DFT results

At the DFT-r2SCAN level, intermetallic ZrCoPt2 in P4/mmm shows an electric field gradient V_zz at Pt of 7.00 ×10²¹ V/m² and a η_Q(Pt) of 0.31.